DFT results

When a neutral Sn vacancy (next to 6 Te) in Sn2GeSeTe2 (space group P3m1) (24-atom cell, from the pure elements) is calculated with PET-MAD-S 1.6 (machine-learned potential), the ΔE<sub>f</sub> is 0.6 eV.
When a neutral missing As atom (v<sub>As</sub>) (site 2 of 3) in Ga<sub>5</sub>As<sub>3</sub>Sb<sub>2</sub> (space group Cm) (30 atoms per supercell, pure elements as reference) is calculated with DFT (r2SCAN) (remark: doubtful), the ΔE<sub>f</sub> is 3.4 eV.
We ran DFT (PBEsol) on a neutral missing Sn atom (v<sub>Sn</sub>) in TiSn<sub>3</sub>S<sub>8</sub> (space group R-3m) (24 atoms per supercell, pure elements as reference) and found that its ΔE<sub>f</sub> is 2.0 eV.
We ran rev-vdW-DF2 on neutral Nb on the Fe site (Nb<sub>Fe</sub>) in FeNbSe<sub>4</sub> (space group P-6m2) (24 atoms per supercell, pure elements as reference) and found that its ΔE<sub>f</sub> is -1.9 eV.
We ran DFT (PBEsol) on a neutral O vacancy (next to 2 Al, 1 Cu and 1 In) in Cu2InAlO4 (space group C2/m) (under -0.5% of biaxial strain in the (001) plane (on the ordered crystal's own axes), 32-atom cell, from the pure elements) and found that its ΔE<sub>f</sub> is 4.0 eV.
We ran TPSS on neutral H at an interstitial site (H<sub>i</sub>) in manganese(II) sulfide (MnS) (space group R-3m) (Mn-rich limit, 28-atom supercell) (remark: doubtful: it includes the strain energy of another functional's geometry) and found that its ΔE<sub>f</sub> is 1.8 eV.
When a neutral Al vacancy (site 1 of 2) in dhcp Al (space group P63/mmc) (36-atom cell, from the pure elements) is calculated with DFT (r2SCAN) (remark: doubtful), the ΔE<sub>f</sub> is 0.9 eV.
When a neutral missing Al atom (v<sub>Al</sub>) in fluorite-type Al<sub>2</sub>Cu (Al-rich limit, 24-atom supercell) is calculated with DFT (PBE) (remark: doubtful: it includes the strain energy of another functional's geometry), the ΔE<sub>f</sub> is 2.0 eV.